DFT results

crystal, symmetry, case, functional, result
V2O5, Pnma, "(001) slab, terminated by V over 2 O (out of VO2), O, V (out of VO2) and 2 O, from the bulk band edges", HSE06 hybrid DFT, ionization energy 9.2 eV
HgCu2SiSe2S2, Fmm2, Si-site Al, HSE06 hybrid DFT, (0/-) defect level above the top of the valence band 0.04 eV; (0/-) defect level below the bottom of the conduction band 1.28 eV